Simulation summary

- cubic Li₄Cl₃F (#221): AM05 (remark: doubtful: it includes the strain energy of another functional's geometry) energy of mixing from LiF and LiCl in the Fm-3m structure 105.6 meV/atom